Q: What does MACE-MPA-0 (machine-learned potential) give for KNaTaNbO6 in Pmmm (remark: doubtful: the cell and its end members may not have kept one structure)?
A: The mixing enthalpy with respect to P4/m Na2TaNbO6 and P4/m K2TaNbO6 is 7.357 meV per atom.